DFT results

According to the study of doping limits (r²SCAN, against HSE06's band edges), PtNa₂H₆ (space group #225) has a p-type doping limit above the VBM of 2.65 eV and an n-type Fermi-level limit below EC of -0.27 eV.
According to the study of doping limits (r²SCAN+rVV10, against HSE06's band edges), Ca3SbN (space group Pm-3m) has a p-type doping limit above the VBM of -0.52 eV and an n-type Fermi-level limit below EC of -1.07 eV.
According to the study of doping limits (r²SCAN+rVV10, against HSE06's band edges), BeTe (space group P63mc) has a p-type doping limit above the VBM of -1.07 eV and an n-type Fermi-level limit below EC of 0.89 eV.
According to the study of doping limits (r²SCAN+rVV10, against HSE06's band edges), SnAg₂BaS₄ (space group #23) has a p-type doping limit above the VBM of -0.89 eV and an n-type Fermi-level limit below EC of 0.73 eV.
At the the study of doping limits (r²SCAN, against HSE06's band edges) level, TaMg₂Ag₃O₆ (space group #182) shows a p-type doping limit above the VBM of -0.03 eV and an n-type Fermi-level limit below EC of 0.68 eV.
At the the study of doping limits (r²SCAN, against HSE06's band edges) level, InScRb₂O₄ (space group #10) shows a p-type doping limit above the VBM of 0.74 eV and an n-type Fermi-level limit below EC of 1.28 eV.
According to the study of doping limits (r²SCAN+rVV10, against HSE06's band edges), CuPN₂ (space group #122) has a p-type doping limit above the VBM of -1.28 eV and an n-type Fermi-level limit below EC of 2.21 eV.
At the the study of doping limits (r²SCAN+rVV10, against HSE06's band edges) level, CaBe2As2 (space group P-3m1) shows a p-type doping limit above the VBM of -1.17 eV and an n-type Fermi-level limit below EC of 0.11 eV.